We ran r2SCAN+U on triclinic Li$_{4}$Mn$_{2}$Ti$_{3}$V$_{3}$O$_{16}$ in No. 1 and found that its density is 3.90 g/cm³ and its energy above competing phases is 46 meV/atom.

When tetragonal Hf$_{2}$Zr$_{2}$O in No. 123 is calculated with r²SCAN, the energy of formation is -1.17 eV per atom.